Al2NP [P3m1, no. 156] was studied in PET-OMAD-S (machine-learned potential), where its formation energy equals -0.72 eV per atom.
Sc2ZnAl3 intermetallic [R-3m, no. 166] was studied in LDA, where its formation energy equals -0.53 eV per atom.
Within PBEsol, the indium aluminum gallium arsenide In2AlGa3As6 [P1, no. 1] is found to have a formation energy of -0.29 eV per atom.
Mg2Au3Zn3 [Amm2] was studied in r²SCAN+SOC (remark: doubtful: it includes the strain energy of another functional's geometry), where its formation energy equals -0.31 eV per atom.
CsRbBr4 [C2/m] was studied in PET-OMat-S+D3(BJ) (machine-learned potential), where its formation energy equals -1.51 eV per atom.
Within WC, Pt4Ag [R-3m] (remark: doubtful: it includes the strain energy of another functional's geometry) is found to have a formation energy of 0.00 eV per atom.
Within PBEsol+D3(BJ), the cesium cadmium phosphide CsCdP [P6_3/mmc, no. 194] is found to have a formation energy of -0.33 eV per atom.
the calcium sulfide CaS3 [Aea2, no. 41] was studied in SevenNet-l3i5 (machine-learned potential) (remark: doubtful: it relaxed to a cell whose proportions differ from the given one's by over 8%), where its formation energy equals -0.97 eV per atom.
the scandium zirconium oxide Sc2Zr2O7 [Fd-3m, no. 227] was studied in r2SCAN, where its formation energy equals -3.55 eV per atom.
Within WC, ordered Mg0.5Hg0.5S [P3m1, no. 156] is found to have a formation energy of -0.89 eV per atom.
Within HSE06, CuInSiGeO6 [R3, no. 146] is found to have a formation energy of -1.58 eV per atom.
AgBiO3 [C2/m] was studied in PBEsol, where its formation energy equals -0.60 eV per atom.
Within PBEsol, CdLaYAl intermetallic [F-43m, no. 216] is found to have a formation energy of -0.35 eV per atom.
Within PBEsol, Ag2GeTeO6 [R3, no. 146] is found to have a formation energy of -0.93 eV per atom.
Within optB88-vdW, Ba4H4At3Cl [I4mm, no. 107] is found to have a formation energy of -1.46 eV per atom.
Within LDA, the barium strontium copper oxide BaSr2Cu3O6 [C2/m, no. 12] (remark: doubtful: it includes the strain energy of another functional's geometry) is found to have a formation energy of -2.01 eV per atom.